Calculated properties

Q: What does r2SCAN with semicore states give for an O atom (bonded to 2 Ga and 1 Zn at 1.83 to 1.90 Å) in low-density amorphous InGaZnO4 (4.75 g/cm³) (defect-free, quenched sample 8) (remark: such values missed their lab check; a learned potential made the glass; the sign means little, as η is near 1)?
A: The oxygen-17 quadrupolar coupling C_Q is 5.46 MHz.

Task: estimate the LAK on r2SCAN geometries result for an O atom (bonded to 4 In; 3.77 Å from the defect) at an O vacancy holding one H (charge -1; as H on metal; the missing O was bonded to 2 In and 1 Zn; nearest metals Zn at 1.8 Å, In at 2.1 Å, In at 2.3 Å, In at 3.3 Å and In at 3.4 Å) in amorphous phase of In-Ga-Zn-O with 2:1:3 cation stoichiometry (remark: such values missed their lab check; a learned potential made the glass; metals trap two of the electrons, and in HSE06 such forms are almost never as stable as charge +1; includes a lasting rearrangement of the glass; the sign means little, as η is near 1).
Answer: oxygen-17 quadrupolar coupling C_Q -1.67 MHz

Task: estimate the r2SCAN with semicore states result for an O atom (bonded to 1 In, 2 Ga and 1 Zn at 1.90 to 2.51 Å) in amorphous phase of In-Ga-Zn-O with 4:2:3 cation stoichiometry (defect-free, quenched sample 2) (remark: such values missed their lab check; a learned potential made the glass).
Answer: oxygen-17 quadrupolar coupling C_Q 2.24 MHz

Task: estimate the LAK on r2SCAN geometries result for an O atom (bonded to 2 In and 1 Ga; 2.58 Å from the defect) at an O vacancy (charge +2; the missing O was bonded to 2 In and 2 Ga; nearest metals In at 2.2 Å, Ga at 2.4 Å, In at 2.5 Å, Ga at 2.6 Å and Ga at 3.4 Å) in In-Ga-O in the amorphous phase (In:Ga at. ratio 3:1) (remark: such values missed their lab check; a learned potential made the glass; includes a lasting rearrangement of the glass).
Answer: oxygen-17 quadrupolar coupling C_Q 4.76 MHz